Simulation summary

Task: estimate the MACE-MPA-0 (machine-learned potential) result for Pb$_{4}$HfZr$_{3}$S$_{12}$ (lead hafnium zirconium sulfide) [Pm] (remark: without LO-TO splitting).
Answer: maximum zone-center phonon frequency (no LO-TO splitting) 311 cm-1

Task: estimate the DFT (PBEsol) result for Rh2CoAl3 [P4/mmm] (remark: without LO-TO splitting).
Answer: maximum zone-center phonon frequency (no LO-TO splitting) 408 cm-1

Q: What does MACE-MPA-0+D3(BJ) (machine-learned potential) give for Cu2TeBr6 [R-3] (remark: without LO-TO splitting)?
A: The maximum zone-center phonon frequency (no LO-TO splitting) is 206 cm-1.

Task: estimate the hybrid DFT (HSE06) result for Au$_{2}$Pt$_{7}$ intermetallic [P$\bar{3}$1m] (remark: without LO-TO splitting).
Answer: maximum zone-center phonon frequency (no LO-TO splitting) 161 cm-1

Q: What does SevenNet-l3i5 (machine-learned potential) give for Hf$_{8}$Pt intermetallic [I4/mmm] (remark: without LO-TO splitting)?
A: The maximum zone-center phonon frequency (no LO-TO splitting) is 133 cm-1.

Task: estimate the MACE-MPA-0 (machine-learned potential) result for Ca$_{2}$PdAu$_{3}$Ga$_{2}$ intermetallic [P3m1] (remark: without LO-TO splitting).
Answer: maximum zone-center phonon frequency (no LO-TO splitting) 180 cm-1

Q: What does r2SCAN+D3(BJ) give for C$_{20}$H$_{16}$Cl$_{4}$Cu$_{4}$As$_{4}$ [P$\bar{1}$] (remark: without LO-TO splitting)?
A: The maximum zone-center phonon frequency (no LO-TO splitting) is 3201 cm-1.

Task: estimate the PET-OMat-S (machine-learned potential) result for SrBa$_{4}$Se$_{4}$S [Immm] (remark: without LO-TO splitting).
Answer: maximum zone-center phonon frequency (no LO-TO splitting) 205 cm-1

Q: What does MACE-MPA-0 (machine-learned potential) give for MnRu$_{2}$Co$_{3}$ intermetallic [C2/m] (remark: without LO-TO splitting)?
A: The maximum zone-center phonon frequency (no LO-TO splitting) is 231 cm-1.

Q: What does DFT (LDA) give for Tl$_{3}$ClBr$_{2}$ [P$\bar{3}$m1] (remark: without LO-TO splitting)?
A: The maximum zone-center phonon frequency (no LO-TO splitting) is 146 cm-1.

Q: What does DFT (r2SCAN) give for CdHg$_{5}$SSe$_{5}$ [P3m1] (remark: without LO-TO splitting)?
A: The maximum zone-center phonon frequency (no LO-TO splitting) is 250 cm-1.

Task: estimate the Stillinger-Weber (force field) result for Hg$_{5}$Se$_{4}$Te [R3m] (remark: without LO-TO splitting).
Answer: maximum zone-center phonon frequency (no LO-TO splitting) 213 cm-1

Q: What does SevenNet-0 (machine-learned potential) give for La$_{2}$AuHgSi$_{2}$ (lanthanum gold mercury silicide) [P$\bar{6}$m2] (remark: without LO-TO splitting)?
A: The maximum zone-center phonon frequency (no LO-TO splitting) is 267 cm-1.

Q: What does PET-OMat-S (machine-learned potential) give for MoSi$_{2}$C$_{3}$ [Cmc2$_{1}$] (remark: without LO-TO splitting)?
A: The maximum zone-center phonon frequency (no LO-TO splitting) is 825 cm-1.

Task: estimate the DFT (PBEsol) result for CaBiPO6 [P312] (remark: without LO-TO splitting).
Answer: maximum zone-center phonon frequency (no LO-TO splitting) 698 cm-1

Q: What does MACE-MPA-0 (machine-learned potential) give for Pt$_{4}$NiHg intermetallic [P4/mmm] (remark: without LO-TO splitting)?
A: The maximum zone-center phonon frequency (no LO-TO splitting) is 213 cm-1.

Q: What does MACE-MPA-0 (machine-learned potential) give for MoSnPtTe6 [Cm] (remark: without LO-TO splitting)?
A: The maximum zone-center phonon frequency (no LO-TO splitting) is 154 cm-1.

Task: estimate the PET-OMat-S (machine-learned potential) result for MoMnGe (molybdenum manganese germanide) [P$\bar{6}$2m] (remark: doubtful: it relaxed to a cell whose proportions differ from the given one's by over 8%; without LO-TO splitting).
Answer: maximum zone-center phonon frequency (no LO-TO splitting) 338 cm-1

Q: What does PET-OMAD-S (machine-learned potential) give for BaNiSe$_{3}$ (barium nickel selenide) [P6$_{3}$/mmc] (remark: without LO-TO splitting)?
A: The maximum zone-center phonon frequency (no LO-TO splitting) is 253 cm-1.

Q: What does PET-MAD-S 1.6 (machine-learned potential) give for WRu2Al8 [C2/m] (remark: without LO-TO splitting)?
A: The maximum zone-center phonon frequency (no LO-TO splitting) is 396 cm-1.

Task: estimate the SevenNet-l3i5 (machine-learned potential) result for Sr$_{2}$AsF [R$\bar{3}$m] (remark: without LO-TO splitting).
Answer: maximum zone-center phonon frequency (no LO-TO splitting) 186 cm-1

Q: What does DFT (PBEsol) give for Ta$_{3}$WTi$_{2}$C$_{6}$ (tantalum tungsten titanium carbide) [P$\bar{3}$m1] (remark: without LO-TO splitting)?
A: The maximum zone-center phonon frequency (no LO-TO splitting) is 704 cm-1.

Task: estimate the MACE-MPA-0 (machine-learned potential) result for MgHg2ZnTe4 [R3m] (remark: without LO-TO splitting).
Answer: maximum zone-center phonon frequency (no LO-TO splitting) 247 cm-1

Task: estimate the DFT (PBEsol) result for Nb$_{3}$Ru$_{2}$Mo$_{4}$ intermetallic [P$\bar{3}$m1] (remark: without LO-TO splitting).
Answer: maximum zone-center phonon frequency (no LO-TO splitting) 242 cm-1

Q: What does SevenNet-0 (machine-learned potential) give for CaPdSi$_{2}$Ge [I4mm] (remark: without LO-TO splitting)?
A: The maximum zone-center phonon frequency (no LO-TO splitting) is 271 cm-1.

Q: What does PET-OMat-S (machine-learned potential) give for Rh$_{3}$Cu$_{7}$ intermetallic [Cm] (remark: without LO-TO splitting)?
A: The maximum zone-center phonon frequency (no LO-TO splitting) is 255 cm-1.

Task: estimate the DFT (PBEsol) result for MnRh$_{2}$In intermetallic [P4/mmm] (+2% biaxial strain in the (001) plane, other dimensions held) (remark: without LO-TO splitting).
Answer: maximum zone-center phonon frequency (no LO-TO splitting) 233 cm-1

Q: What does MACE-MPA-0 (machine-learned potential) give for BaCdO2 [P4/mmm] (remark: without LO-TO splitting)?
A: The maximum zone-center phonon frequency (no LO-TO splitting) is 358 cm-1.

Q: What does rev-vdW-DF2 give for a two-dimensional (2D) nanosheet of SnS$_{2}$ (tin sulfide) (remark: without LO-TO splitting)?
A: The maximum zone-center phonon frequency (no LO-TO splitting) is 358 cm-1.

Task: estimate the PET-MAD-S 1.6 (machine-learned potential) result for Pb$_{3}$Hg$_{2}$Te$_{5}$ (lead mercury telluride) [R$\bar{3}$m] (remark: without LO-TO splitting).
Answer: maximum zone-center phonon frequency (no LO-TO splitting) 108 cm-1

Q: What does EAM (force field) give for Co2Pt2Fe [Imm2] (remark: without LO-TO splitting)?
A: The maximum zone-center phonon frequency (no LO-TO splitting) is 263 cm-1.

Q: What does hybrid DFT (HSE06) give for Ti$_{2}$VAu intermetallic [Ama2] (remark: without LO-TO splitting)?
A: The maximum zone-center phonon frequency (no LO-TO splitting) is 356 cm-1.